First-principles data

- orthorhombic CsPSO2 (space group Immm): HSE (remark: doubtful: the cell and its end members may not have kept one structure) energy of mixing ΔE_mix (reference states: CsPS3 and CsPO3, both in space group Immm) 85.45 meV/atom